SOGGA gives Nb3MoCo3 (space group P6mm) (remark: doubtful) a formation energy referenced to the P6/mmm phases of Mo4Co3 and Nb4Co3 of -38.12 meV/atom.